Simulation summary

ωB97M-V without VV10//ωB97X-D3(BJ) gives gaseous MoCl(NCMe) (name: (acetonitrile)chloromolybdenum) (remark: not checked against measurements; a ground state's spin is unsure) a mean static electronic polarizability ⟨α⟩ of 15.7 Å³. ωB97M-V without VV10//ωB97X-D3(BJ) gives gaseous Ni(C2H4)(CO) (name: carbonyl(ethylene)nickel) (remark: not checked against measurements) a mean static electronic polarizability ⟨α⟩ of 10.6 Å³. ωB97M-V without VV10//ωB97X-D3(BJ) predicts that gaseous SiCl(OH) (name: chloro(hydroxo)silicon) (remark: not checked against measurements) has a mean static electronic polarizability ⟨α⟩ of 7.20 Å³. ωB97M-V without VV10//ωB97X-D3(BJ) predicts that gaseous Ir(CO)(CNMe) (name: carbonyl(methyl isocyanide)iridium) (remark: not checked against measurements) has a mean static electronic polarizability ⟨α⟩ of 15.1 Å³. ωB97M-V without VV10//ωB97X-D3(BJ) predicts that gaseous MnI3 (name: manganese triiodide) (remark: not checked against measurements; spin-contaminated) has a mean static electronic polarizability ⟨α⟩ of 22.0 Å³. ωB97M-V without VV10//ωB97X-D3(BJ) predicts that gaseous ZnCl(NEtMe) (name: chloro(ethylmethylamido)zinc) (remark: not checked against measurements) has a mean static electronic polarizability ⟨α⟩ of 12.8 Å³. ωB97M-V without VV10//ωB97X-D3(BJ) predicts that gaseous WSF (name: fluorosulfidotungsten) (remark: not checked against measurements) has a mean static electronic polarizability ⟨α⟩ of 9.46 Å³. ωB97M-V without VV10//ωB97X-D3(BJ) predicts that gaseous SiHFBr (name: bromofluorosilyl radical) (remark: not checked against measurements) has a mean static electronic polarizability ⟨α⟩ of 7.59 Å³. ωB97M-V without VV10//ωB97X-D3(BJ) predicts that gaseous SeOCl (name: chlorooxoselenium) (remark: not checked against measurements) has a mean static electronic polarizability ⟨α⟩ of 6.89 Å³. ωB97M-V without VV10//ωB97X-D3(BJ) predicts that gaseous IrCp(CO)(NH3) (name: ammine(carbonyl)(cyclopentadienyl)iridium) (remark: not checked against measurements) has a mean static electronic polarizability ⟨α⟩ of 17.3 Å³. ωB97M-V without VV10//ωB97X-D3(BJ) gives gaseous AsH2(OH) (name: hydroxyarsine) (remark: not checked against measurements) a mean static electronic polarizability ⟨α⟩ of 5.65 Å³. ωB97M-V without VV10//ωB97X-D3(BJ) predicts that gaseous B(CH2tBu)Cl2 (name: dichloro(neopentyl)borane) (remark: not checked against measurements) has a mean static electronic polarizability ⟨α⟩ of 15.4 Å³. ωB97M-V without VV10//ωB97X-D3(BJ) predicts that gaseous CuF (name: copper monofluoride) (remark: not checked against measurements) has a mean static electronic polarizability ⟨α⟩ of 3.27 Å³. ωB97M-V without VV10//ωB97X-D3(BJ) predicts that gaseous As(vinyl)3 (name: trivinylarsine) (remark: not checked against measurements) has a mean static electronic polarizability ⟨α⟩ of 16.5 Å³. ωB97M-V without VV10//ωB97X-D3(BJ) predicts that gaseous AsN (name: arsenic mononitride) (remark: not checked against measurements) has a mean static electronic polarizability ⟨α⟩ of 4.87 Å³. ωB97M-V without VV10//ωB97X-D3(BJ) gives gaseous MoOCl (name: chlorooxomolybdenum) (remark: not checked against measurements) a mean static electronic polarizability ⟨α⟩ of 9.24 Å³. ωB97M-V without VV10//ωB97X-D3(BJ) gives gaseous TeCl(OiPr) (name: chloro(isopropoxo)tellurium) (remark: not checked against measurements) a mean static electronic polarizability ⟨α⟩ of 14.4 Å³. ωB97M-V without VV10//ωB97X-D3(BJ) predicts that gaseous Ni(OH)(Me-amd) (name: (N,N'-dimethylacetamidinato)(hydroxo)nickel) (remark: not checked against measurements) has a mean static electronic polarizability ⟨α⟩ of 14.6 Å³. ωB97M-V without VV10//ωB97X-D3(BJ) predicts that gaseous AsF2Cl (name: chlorodifluoroarsine) (remark: not checked against measurements) has a mean static electronic polarizability ⟨α⟩ of 6.62 Å³. ωB97M-V without VV10//ωB97X-D3(BJ) gives gaseous MoH3 (name: molybdenum trihydride) (remark: not checked against measurements) a mean static electronic polarizability ⟨α⟩ of 7.57 Å³. ωB97M-V without VV10//ωB97X-D3(BJ) gives gaseous PHBr (name: bromohydridophosphorus) (remark: not checked against measurements) a mean static electronic polarizability ⟨α⟩ of 7.43 Å³. ωB97M-V without VV10//ωB97X-D3(BJ) gives gaseous SnMe2(OH)2 (name: dihydroxodimethyltin) (remark: not checked against measurements) a mean static electronic polarizability ⟨α⟩ of 10.8 Å³. ωB97M-V without VV10//ωB97X-D3(BJ) gives gaseous ZrCl2Br (name: bromodichlorozirconium) (remark: not checked against measurements) a mean static electronic polarizability ⟨α⟩ of 13.8 Å³. ωB97M-V without VV10//ωB97X-D3(BJ) gives gaseous ReOCl2 (name: dichlorooxorhenium) (remark: not checked against measurements) a mean static electronic polarizability ⟨α⟩ of 10.5 Å³.